## Ag₅Ti₂F₁₃ [C2/m], +1.5% biaxial strain in the (001) plane, other dimensions held
PET-MAD-S 1.6 (machine-learned potential) results
strain energy per atom: 2.674 meV/atom
average of the two in-plane principal stresses (tension taken as positive): 2.030 GPa

## Co₃NiSi₈ [C2/m], +0.5% biaxial strain in the (001) plane
SevenNet-0 (machine-learned potential) results
strain energy per atom: 0.109 meV/atom
average of the two in-plane principal stresses (tension taken as positive): 0.310 GPa

## TiTa₂W₃ [P2/m], +2.4% biaxial strain in the (100) plane, other dimensions held
PET-MAD-S 1.6 (machine-learned potential) results
strain energy per atom: 24.72 meV/atom
average of the two in-plane principal stresses (tension taken as positive): 9.529 GPa

## BaSrMn₂O₆ [P6̄m2], +1.2% uniaxial strain along [1-100]
MACE-MPA-0 (machine-learned potential) results
remark: not the ground state
strain energy per atom: 0.795 meV/atom
stress along the uniaxial loading direction (positive for tension): 1.521 GPa

## PbSi₅Ge₄C₂ [Cm], +0.5% biaxial strain in the (001) plane
PET-OMat-S (machine-learned potential) results
strain energy per atom: 0.491 meV/atom
average of the two in-plane principal stresses (tension taken as positive): 0.839 GPa

## zincblende InP [F4̄3m], +2% uniaxial strain along [111]
PET-MAD-S 1.6+D3(BJ) (machine-learned potential) results
strain energy per atom: 3.298 meV/atom
stress along the uniaxial loading direction (positive for tension): 2.066 GPa

## Ga₂SeS [P6̄m2], -0.8% uniaxial strain along [11-20]
PBE+D3(BJ) results
strain energy per atom: 0.494 meV/atom
stress along the uniaxial loading direction (positive for tension): -0.752 GPa

## ScGe2SbTe5 [P3m1], -2.4% biaxial strain in the (0001) plane
rev-vdW-DF2 results
strain energy per atom: 9.192 meV/atom
average of the two in-plane principal stresses (tension taken as positive): -2.137 GPa